Compound	Symmetry	System	Functional	Remark	Result
Si–Br bond scission via acid hydrolysis with H3O⁺(aq) in the post-halogen-etch silicon model cluster Si(SiH3)3–Br	-	2 extra explicit H2O, [etchant] = 1 M, associative pathway	LC-ωPBE-D3(BJ)/SMD//B3LYP-D4	this method missed its lab check; the change with temperature is unreliable; rough, as its top isn't a saddle; probably too high, as the hydronium must stay beside the bond	log10 of the Eyring rate per bond in s⁻¹ (80 °C, 1 mol/L of etchant) -0.2; log10 of the Eyring rate per bond in s⁻¹ (160 °C, 1 mol/L of etchant) 0.7
Mo3Si	Pm-3n	La on Mo's site	RPBE on r²SCAN geometries	not checked against measurements	solution energy (against bulk La and bulk Mo) 3.65 eV
Ba,Ta-codoped polar orthorhombic ZrO2 (Pca2₁) with 6.25% Ba and 12.5% Ta on the cation sites	-	fully relaxed, one Zr26Ta4Ba2O64 SQS, lowest unconstrained polarization switching pathway found for 32 f.u.	r²SCAN+rVV10	-	volume per cation site (at the transition state) 35.04 Å³; calculated band gap (at the transition state) 3.98 eV
In-Zn-O in the amorphous phase (In:Zn at. ratio 1:5)	-	Zn atom (bonded to 4 O; 3.33 Å from the defect) at an O vacancy holding one H (charge +1; as H on metal; the missing O was bonded to 2 In and 1 Zn; nearest metals Zn at 2.0 Å, In at 2.1 Å, In at 2.5 Å, Zn at 2.8 Å and Zn at 3.2 Å)	LAK on r²SCAN geometries	such values missed their lab check; a learned potential made the glass	quadrupole coupling C_Q of ⁶⁷Zn 17.5 MHz
MgO	-	gold atom occupying a magnesium lattice site (Au_Mg), M_tot = 1 μ_B at q = 0, M_tot = 0 μ_B at q = -1	HSE06	-	mass-weighted displacement ΔQ between the charge states (0/-1) 1.67 amu^½ Å; largest displacement of an atom between the charge states (0/-1) 0.15 Å
wurtzite ZnO	P63mc	Cu on Zn's site next to a vacancy of O, net spin 0 μB at charge +1 and 1 μB at charge 0	DD-r²SCAN + one-dimensional multiphonon theory with HSE06 coupling	a lower electronic state was found; one charge is never the lowest (negative U); one vibration describes it poorly; from an extrapolated curve; other routes probably dominate; near or past the s-wave limit, so it only shows fast capture; such values missed their lab check badly, and real capture can be far faster	direct multiphonon capture cross-section at 300 K (electron capture at charge +1) 2.7e-13 cm²
reaction SiH2Cl2* → SiHCl2* + H* on Ru/Si-terminated CsCl-type RuSi(110) precovered with 7.2 Cl per nm²	-	supercell area of 0.97 nm²	rev-vdW-DF2	the surface itself rearranges	Si-H distance in the transition state (breaking bond) 2.79 Å; magnitude of the transition state's imaginary frequency (rigid slab) 345 cm-1; net Bader charge on the adsorbate in the transition state -0.06 e; zero-point correction to the forward barrier -0.06 eV
ordered Hf0.5Zr0.5O2	Pc	cobalt atom occupying a hafnium lattice site (Co_Hf), polar orthorhombic phase, Hf and Zr in alternate (001) planes, charge +1, spin 1, about C1 symmetry, nucleus: Hf with 7 O at 2.01 to 2.55 Å, 4.09 Å from the atom with the most spin	HSE06	hardly checked against measurements for such a metal; a lower, rearranged state exists; the ground state is unsure; the isotropic part lacks core polarization	principal ¹⁷⁷Hf hyperfine value (smallest in size) -3.02 MHz; principal ¹⁷⁷Hf hyperfine value (middle in size) -3.12 MHz; principal ¹⁷⁷Hf hyperfine value (largest in size) -3.51 MHz
AlSb (110) surface, otherwise clean	-	reaction AsH3(g) + CH3* → AsH2* + CH4(g) (exchange with a surface group; the molecule's H atom bonds to the surface group's C atom, and the rest of the molecule stays on the surface) at a surface Al atom, H adsorbed on a neighbouring Sb atom, 1.61 nm² slab cell	transition-state theory on HSE06-D3(BJ)//r²SCAN+rVV10	not checked against measurements	log10 of the rate of crossing the barrier in s⁻¹ (from the gas at 1 Torr, per free site, 400 °C) 1.7; log10 of the rate of crossing the barrier in s⁻¹ (from the gas at 1 Torr, per free site, 550 °C) 1.7; log10 of the rate of crossing the barrier in s⁻¹ (from the gas at 1 Torr, per free site, 700 °C) 1.8; log10 of the rate constant of crossing the barrier in s⁻¹ (from the adsorbed state, 400 °C) 4.3; log10 of the rate constant of crossing the barrier in s⁻¹ (from the adsorbed state, 550 °C) 5.7; log10 of the rate constant of crossing the barrier in s⁻¹ (from the adsorbed state, 700 °C) 6.6
an O vacancy near the interface of amorphous Al2O3 on bixbyite In2O3(001)	-	5.1 Å into the amorphous Al2O3 from interface 2, at a site bonded to 3 Al	HISS	one site in one model; one charge is only metastable; the same calculation in HSE06 missed its lab check	transition level above valence band of bixbyite In2O3 (+1/0) 4.44 eV
gas-phase reaction Zn(C2H5)2 → Zn(CH3CH) + C2H6	-	-	CCSD(T)//PBE0-D3(BJ)	not checked against measurements	reaction enthalpy at 298 K 269.4 kJ/mol
GaN/SiO2 heterostructure formed on the polar surfaces of GaN	-	N atom (bonded to 1 Si at 1.77 Å and 3 Ga at 1.98 to 2.04 Å; bonded to the added Si; 1.4 Å into the GaN from the interface at the Ga face (0001) of GaN) at a Ga dangling bond (backed by three N) with Si in place of the Ga (charge +1; spin moment 1 μB; 0.8 Å into the GaN from the interface at the Ga face (0001) of GaN) in a stack	PBEsol ΔSCF on HSE06 geometries	atoms' shifts narrowly missed their lab check; one small model of the interface; the mean of any spin-split line	core-level N 1s binding-energy shift (relative to the mean line inside the GaN without the defect) 0.58 eV